DFT results

1. InGaZnO$_{4}$ in a low-density amorphous state at 5.53 g/cm³, In atom (neighbours O at 2.06, 2.11, 2.19 and 2.28 Å; H at 1.80 Å; nearest metal Ga at 3.23 Å; 1.8 Å from the defect) at an O vacancy holding one H (charge 0; as H on metal; the missing O was bonded to 4 In; nearest metals In at 2.2 Å, In at 2.3 Å, In at 2.6 Å, In at 2.7 Å and Ga at 3.6 Å): HSE06 on r2SCAN geometries (remark: not checked against measurements; a learned potential made the glass; this method's Ga and In couplings were 30 to 70% too small in two measured radicals; the isotropic part lacks core polarization; this form is never the stable one in HSE06) isotropic hyperfine parameter a for In-115 350 MHz, principal ¹¹⁵In hyperfine coupling constant of least magnitude 337 MHz, ¹¹⁵In hyperfine coupling tensor principal component (intermediate in magnitude) 338 MHz, principal value of A(¹¹⁵In) with the largest magnitude 375 MHz